* orthorhombic LuAu4In (space group Cmmm, orthorhombic): SOGGA11 density of states N(E) averaged over approximately EF ± 0.2 eV 0.337 states/eV per atom
* trigonal Si5C (space group P3m1, trigonal), -1.6% (0001) biaxial strain: DFT-PBEsol density of states N(E) averaged over approximately EF ± 0.2 eV 0.170 states/eV per atom, ΔE vs. the undeformed cell 4.937 meV/atom, average in-plane stress (tensile positive) -3.004 GPa
* tetragonal WAl3 (space group P4/mmm, tetragonal): AM05 (remark: doubtful) density of states N(E) averaged over approximately EF ± 0.2 eV 0.509 states/eV per atom, average Fermi velocity 5.727 10⁵ m/s
* tetragonal Au2Ni4In2BC (space group I4/mmm, tetragonal): DFT (r2SCAN) density of states N(E) averaged over approximately EF ± 0.2 eV 0.388 states/eV per atom